Calculated properties

- PtS (platinum monosulfide) (Fm-3m): rSCAN density of states within about 0.2 eV of the Fermi energy 0.458 states/eV per atom, avg. Fermi velocity vF 11.08 10⁵ m/s
- Ti3V3Ir2 (R32): DFT-PBEsol density of states within about 0.2 eV of the Fermi energy 0.842 states/eV per atom
- Au5Zn4Al (P4/mmm): DFT-HSE06 density of states within about 0.2 eV of the Fermi energy 0.209 states/eV per atom
- MgTiRh4Zn2 (P4/mmm): DFT-PBEsol density of states within about 0.2 eV of the Fermi energy 0.378 states/eV per atom, Hill shear modulus 82.10 GPa, E_Hill 214.6 GPa, elastic tensor component C11 311.9 GPa, elastic tensor component C12 106.1 GPa, elastic tensor component C13 144.3 GPa